First-principles data

formula  space group  system  functional  mean atomic volume [A^3/atom]
As4GeS8  F-43m  at 4.5 GPa  HSE06  20.7
trigonal ordered Mg0.25Cd0.75S0.25Se0.75  P3m1, #156  biaxially strained by -1.5% in the (0001) plane  HSE06  27.0